Computed values

| Formula | System | Method | Remark | Mixing energy relative to isostructural SnSe2 and SnS2 sheets [meV atom⁻¹] |
|---|---|---|---|---|
| Sn3SeS5 | sheet | PBEsol | doubtful: the cell and its end members may not have kept one structure | 2.640 |
| Sn4Se5S3 | sheet | LDA | doubtful: the cell and its end members may not have kept one structure | 6.453 |
| SnSeS | two-dimensional structure | PBE+D3(BJ) | doubtful: it includes the strain energy of another functional's geometry | 3.098 |
| ordered SnSe0.5S1.5 | two-dimensional structure | LDA | doubtful: the cell and its end members may not have kept one structure | 4.690 |
| ordered SnSe0.75S1.25 | two-dimensional structure | revTPSS | doubtful: it includes the strain energy of another functional's geometry | 5.110 |